Simulation summary

SSF⁻ + F dissociation channel of electron attachment to an isolated S$_{2}$F$_{2}$ molecule, parent molecule: disulfur difluoride by r2SCAN-D4//ωB97X-D3(BJ) (remark: not checked against measurements) -> thermochemical threshold energy at 0 K 1.36 eV
Pb$_{2}$Pd$_{3}$As (No. 36), structure relaxed with r2SCAN, axes chosen so that a > b > c by PBEsol + Boltzmann transport with a constant mean free path (remark: the same calculation in r2SCAN missed its lab check) -> ordinary weak-field Hall coefficient at 295 K (negative if electron-like) (field along a) -4.68 ×10⁻¹⁰ m³/C, ordinary weak-field Hall coefficient at 295 K (negative if electron-like) (field along b) -3.42 ×10⁻¹⁰ m³/C, ordinary weak-field Hall coefficient at 295 K (negative if electron-like) (field along c) -2.48 ×10⁻¹⁰ m³/C, ordinary weak-field Hall coefficient at 295 K (negative if electron-like) (averaged over directions) -3.53 ×10⁻¹⁰ m³/C
the transition state of the gas-phase abstraction Cu(dmap)2 + H → Cu(CH3N(CH3)CHCH(CH3)O)(dmap) + H2, singlet path; dmap: 1-dimethylamino-2-propoxide by ωB97X-D3(BJ) -> magnitude of the imaginary frequency 567 cm-1, Cu-H distance (additional bond between the two reactants) 1.74 Å, Cu-H Mayer bond order (additional bond between the two reactants) 0.33, total Hirshfeld charge on the first reactant's atoms 0.02 e
amorphous indium gallium zinc oxide with an atomic ratio of In:Ga:Zn = 2:3:1, O atom (bonded to 1 In and 2 Ga; 3.91 Å from the defect) at an O vacancy holding one H (charge -1; as H on metal; the missing O was bonded to 1 In and 2 Ga; nearest metals Ga at 1.8 Å, Ga at 1.8 Å, In at 2.1 Å, Ga at 3.6 Å and Ga at 3.6 Å) by DFT (r2SCAN) (remark: not checked against measurements; a learned potential made the glass; it may ionize in a larger cell; metals trap two of the electrons, and in HSE06 such forms are almost never as stable as charge +1; without the cell's charged background, about 0.2 eV higher per unit of positive charge; with the core hole its sign may differ) -> initial-state O 1s binding-energy shift (relative to its element's mean in the defect-free film) -0.50 eV, initial-state O 1s binding-energy shift (relative to the same atom without the defect) -0.02 eV
gaseous CH2=C=O, name: ketene by binary-encounter-Bethe (BEB) theory on Hartree-Fock orbitals with an ωB97M-V threshold (remark: not checked against measurements) -> electron-impact ionization rate coefficient (Maxwellian electrons, kT = 2 eV) 1.3e-16 m³/s, electron-impact ionization rate coefficient (Maxwellian electrons, kT = 3 eV) 9.5e-16 m³/s, electron-impact ionization rate coefficient (Maxwellian electrons, kT = 5 eV) 5.9e-15 m³/s, electron-impact ionization rate coefficient (Maxwellian electrons, kT = 10 eV) 3.1e-14 m³/s
amorphous indium gallium zinc oxide with an atomic ratio of In:Ga:Zn = 5:1:6, O atom (bonded to 2 In and 2 Zn; 2.86 Å from the defect) at interstitial H (charge -1; as a hydroxyl; nearest metals In at 2.2 Å, Zn at 2.4 Å, Zn at 2.5 Å, In at 2.5 Å and In at 2.9 Å) by LAK on r2SCAN geometries (remark: such values missed their lab check; a learned potential made the glass; metals trap two of the electrons, and in HSE06 such forms are almost never as stable as charge +1; includes a lasting rearrangement of the glass) -> quadrupole coupling C_Q of ¹⁷O 4.24 MHz
the aqueous cleavage of the Si-C bond of Si(OH)3-CH2Cl (a cluster model of a low-k film, as made or after a plasma) by HF, 3 further explicit waters, etchant at 1 mol/L, associative path by r2SCAN-D4/SMD//B3LYP-D4 (remark: this method missed its lab check) -> Gibbs energy barrier at 25 °C (largest rise from the reactants or any minimum reached first) 133.4 kJ/mol, log10 of the Eyring rate per bond in s⁻¹ (25 °C, 1 mol/L of etchant) -10.6
surface reaction cyclo[CH$_{2}$CH$_{2}$CH$_{2}$CH$_{2}$CH$_{2}$CH](ads) → cyclo[CH$_{2}$CH$_{2}$CH$_{2}$CH$_{2}$CHCH](ads) + H(ads) on Ru(10$\bar{1}$1) by optB88-vdW//rev-vdW-DF2 (remark: the same calculation in rev-vdW-DF2 missed its lab check) -> activation barrier from the adsorbed reactant 0.35 eV
clean (111) surface of rhodium, surface Rh atom (bonded to 9 Rh, and to S of the adsorbate; 0.1 Å above the adsorbate-free surface's top heavy atom; one of 2 alike) beside reacted BuSH (split into C4H9S (on Rh) and H (on Rh)), at a coverage of 1.01/nm² by r2SCAN+rVV10 (remark: other products may be lower) -> shortest bond length Rh-Rh 2.64 Å, longest bond length Rh-Rh 2.80 Å, bond length Rh-S (to the adsorbate) 2.24 Å
reaction BH$_{2}$(OH$_{2}$)(g) + e⁻ → BH(OH$_{2}$)(g) + H⁻(g) by PBE0-D3(BJ)//ωB97X-D3(BJ) (remark: not checked against measurements; a structure keeps a stray imaginary mode; the neutral has a lower form) -> thermochemical threshold energy at 0 K 3.32 eV
clean Ru(0001) surface versus an a-HfO$_{2}$ surface with 6.7 OH groups per nm², initial uptake of MoO2Cl2 after the inhibitor acetylacetone (enol) (100 Pa; a layer with a one-molecule gap in each cell wherever it stays), at 10 Pa precursor by transition-state theory on optB88-vdW//r2SCAN+rVV10 (no better than guessing on published processes) (remark: r2SCAN+rVV10 missed its lab check on sticking probabilities; first steps on ideal surfaces, not a film's selectivity; one patch of a glass that a learned potential made; this approach missed its lab check on selectivity; uptake on HfO2 is rough; uptake on Ru(0001) may be too high) -> log10 of the uptake rate on Ru(0001) over that on HfO2 (250 °C) 0.0
reaction CF$_{3}$CHFCF$_{3}$(g) → CF$_{3}$CHF(g) + CF$_{3}$(g), parent molecule: 1,1,1,2,3,3,3-heptafluoropropane by r2SCAN-D4//ωB97X-D3(BJ) (remark: not checked against measurements) -> bond dissociation energy at 0 K 3.60 eV